Computed values

formula; symmetry; system; functional; remark; result; experiment
hexagonal CoNi; P-6m2; -; BEEF-vdW; -; "density of states within about 0.4 eV of the Fermi energy 1.186 states/eV per atom; spin polarization ratio near the Fermi energy -74.60 %; highest spin moment of any atom 1.756 μ_B"; CoNi (Fm-3m): ordered moment = 1.8 μB (for Co, neutron diffraction)
L10 VIr; P4/mmm; Si substituting for Ir, 1 in 16; DFT-PBEsol; -; density of states within about 0.4 eV of the Fermi energy 0.977 states/eV per atom; -
tetragonal Hf4N5; I4/m; neutral Vac_N (4-fold site), 36-atom simulation cell; HSE12; -; density of states within about 0.4 eV of the Fermi energy 0.179 states/eV per atom; -
monoclinic AlB3N3As; Pm; neutral Vac_N (site 1 of 3), 32-atom simulation cell; r²SCAN+rVV10; -; density of states within about 0.4 eV of the Fermi energy 0.116 states/eV per atom; -
monoclinic Fe3Pt4PdNi4; Pm; -; DFT-HSE06; -; "density of states within about 0.4 eV of the Fermi energy 0.283 states/eV per atom; spin polarization ratio near the Fermi energy -29.00 %; highest spin moment of any atom 3.674 μ_B"; -
tetragonal Mg2In9Sn; P4/mmm; Ca_Mg, sublattice concentration 1/4; DFT (LDA); -; density of states within about 0.4 eV of the Fermi energy 0.443 states/eV per atom; -
tetragonal YPt2Cu2; I4/mmm; neutral Cu_i, 25-atom simulation cell; DFT-HSE06; -; density of states within about 0.4 eV of the Fermi energy 0.270 states/eV per atom; -
rhombohedral CaNi4O8; R-3m; F_O (site 1 of 2), sublattice concentration 1/16; DFT-PBEsol; doubtful: the moment doesn't fit the electron count, so bands are partly filled on this k-mesh; "density of states within about 0.4 eV of the Fermi energy 0.497 states/eV per atom; spin polarization ratio near the Fermi energy 45.84 %; total magnetic moment per cell 4.834 μ_B; highest spin moment of any atom 1.252 μ_B"; -
trigonal HfSnS3Te; P3m1; Sb_S (site 2 of 3), sublattice concentration 1/12; r²SCAN+D3(BJ); doubtful; density of states within about 0.4 eV of the Fermi energy 0.243 states/eV per atom; -
Hf2IrAl3; R-3m; neutral Ir vacancy, 24-atom cell; optB88-vdW; -; density of states within about 0.4 eV of the Fermi energy 0.713 states/eV per atom; -
hexagonal AuCu5; P-62m; -; optB88-vdW; -; density of states within about 0.4 eV of the Fermi energy 0.307 states/eV per atom; -
tetragonal PdNi2Ge2Si; P4mm; neutral Vac_Ge (next to 4 Ni, 4 Pd and 1 Si), 24-atom simulation cell; DFT-PBEsol; -; density of states within about 0.4 eV of the Fermi energy 0.501 states/eV per atom; -
orthorhombic Mo2Ru3Co3; Amm2; neutral Mo_Co (site 2 of 2), 32-atom simulation cell; DFT-PBEsol; -; density of states within about 0.4 eV of the Fermi energy 0.953 states/eV per atom; -
Fe5NiIr5Ga; P1; -; DFT-HSE06; not the ground state; "density of states within about 0.4 eV of the Fermi energy 0.396 states/eV per atom; spin polarization ratio near the Fermi energy -20.06 %; highest spin moment of any atom 3.488 μ_B"; -
triclinic Pd10SeS; P-1; -; DFT-PBEsol; -; "density of states within about 0.4 eV of the Fermi energy 0.803 states/eV per atom; Voigt–Reuss–Hill shear modulus 43.81 GPa; Young's modulus (Voigt–Reuss–Hill average) 121.5 GPa; highest Γ-point phonon frequency of the simulation cell 301.6 cm^-1; Poisson's ratio (Voigt–Reuss–Hill average) 0.387; speed of sound (longitudinal, polycrystalline) 4.623 km/s"; -
trigonal Ta4WTiC6; P3m1; Zr_Ta (site 2 of 4), sublattice concentration 1/16; DFT-PBEsol; -; density of states within about 0.4 eV of the Fermi energy 0.313 states/eV per atom; -
Ti8Ir2AgAu; I4/mmm; -; DFT (LDA); -; density of states within about 0.4 eV of the Fermi energy 0.639 states/eV per atom; -
trigonal Sc3N2; P-3m1; P_N, sublattice concentration 1/14; DFT-PBEsol; -; density of states within about 0.4 eV of the Fermi energy 0.384 states/eV per atom; -
tetragonal CuHf2Bi3; P-4m2; Hg_Cu, sublattice concentration 1/4; vdW-DF; -; density of states within about 0.4 eV of the Fermi energy 0.560 states/eV per atom; -
Sr2AuCu; P21/m; -; BEEF-vdW; -; density of states within about 0.4 eV of the Fermi energy 0.531 states/eV per atom; -
tetragonal LaSc5Al4; P4/mmm; Ba_La, sublattice concentration 1/4; DFT-PBEsol; -; density of states within about 0.4 eV of the Fermi energy 0.679 states/eV per atom; -
Hf2TiVO8; Pmmm; -; DFT-PBEsol; -; "density of states within about 0.4 eV of the Fermi energy 0.233 states/eV per atom; spin polarization ratio near the Fermi energy 96.49 %; highest spin moment of any atom 0.818 μ_B"; -
tetragonal LaRh4Sn6; I-42m; -; DFT-HSE06; -; density of states within about 0.4 eV of the Fermi energy 0.320 states/eV per atom; -
tetragonal Au5Ag4Zn4; I4/m; -; DFT-r2SCAN; -; density of states within about 0.4 eV of the Fermi energy 0.274 states/eV per atom; -